r²SCAN predicts that orthorhombic RuRh$_3$Al$_4$ intermetallic (Pmmm) has a plasma energy of 4.84 eV, a Fermi velocity v$_F$ (rms) of 8.41 ×10⁵ m/s, a ρλ of 18.7 ×10⁻¹⁶ Ω m², a minimum unscreened plasma frequency of 4.73 eV, a max. plasma freq. of 5.04 eV and a ρλ product along the best axis of 17.4 ×10⁻¹⁶ Ω m².